Calculated properties

Within RPBE on rescaled r2SCAN geometries, fluorine in an interstitial position in MoN [Pnma, No. 62] (under 1 bar of F2, if no compound forms) (remark: not checked against measurements; the defect's cell may have distorted, which slightly raises its energy) is found to have a common logarithm of the equilibrium F-to-host atom ratio in solid solution at 100 °C of -33.4, a common logarithm of the equilibrium F-to-host atom ratio in solid solution at 400 °C of -20.8 and a common logarithm of the equilibrium F-to-host atom ratio in solid solution at 800 °C of -14.9.
Fluorine in an interstitial position in Ti$_2$CN [I4$_1$/amd, No. 141] (F takes a site of N and pushes that atom out, under 1 bar each of HF and H2, if no compound forms) was studied in RPBE on rescaled r2SCAN geometries (remark: not checked against measurements; the lowest interstitial has a host atom off its site, which may take a high barrier to reach; in the undisturbed crystal it would dissolve less, bind to vacancies much more strongly and perhaps move faster), where its common logarithm of the equilibrium F-to-host atom ratio in solid solution at 100 °C equals -55.1, its common logarithm of the equilibrium F-to-host atom ratio in solid solution at 400 °C equals -32.4 and its common logarithm of the equilibrium F-to-host atom ratio in solid solution at 800 °C equals -21.8.
Fluorine in an interstitial position in WSi$_2$ [I4/mmm, No. 139] (under 1 bar of F2, if no compound forms) was studied in r2SCAN+rVV10 on rescaled r2SCAN geometries (remark: not checked against measurements), where its common logarithm of the equilibrium F-to-host atom ratio in solid solution at 100 °C equals -42.7, its common logarithm of the equilibrium F-to-host atom ratio in solid solution at 400 °C equals -25.5 and its common logarithm of the equilibrium F-to-host atom ratio in solid solution at 800 °C equals -17.4.
Within r2SCAN+rVV10 on rescaled r2SCAN geometries, fluorine in an interstitial position in PtAl$_2$ [Fm$\bar{3}$m, No. 225] (under 1 bar each of HF and H2, if no compound forms) (remark: not checked against measurements; the lowest interstitial has a host atom off its site, which may take a high barrier to reach; in the undisturbed crystal it would dissolve less, bind to vacancies more strongly and perhaps move faster) is found to have a common logarithm of the equilibrium F-to-host atom ratio in solid solution at 100 °C of -7.5, a common logarithm of the equilibrium F-to-host atom ratio in solid solution at 400 °C of -5.7 and a common logarithm of the equilibrium F-to-host atom ratio in solid solution at 800 °C of -4.7.